Simulation summary

We ran SevenNet-l3i5+D3(BJ) (machine-learned potential) on B1 SrTe and found that its volume per atom is 36.3 Å³/atom. When Cd3P2 (Pn-3m) is calculated with PBE+rVV10L (remark: doubtful), the DOS within ~0.2 eV of E$_{F}$ is 0.104 states/eV per atom. When ordered Ba0.5Sr0.5HfO3 (P4/mmm) (-2% [001] uniaxial strain) is calculated with DFT (PBEsol), the volume per atom is 13.9 Å³/atom. Experimentally, unstrained In2O3 (phase not stated) has a density of 7.179 g/cm³ (cubic). We ran r2SCAN meta-GGA on In2O3 (P3121) (+1% biaxial strain in the (11-20) plane) and found that its cell parameter a is 5.393 Å, its unit-cell edge length c is 7.463 Å, its mass density is 7.429 g/cm³, its average nearest-neighbor distance is 2.136 Å, its shortest O nearest-neighbour distance is 2.118 Å and its longest O–X distance (X = first-shell neighbor) is 2.276 Å.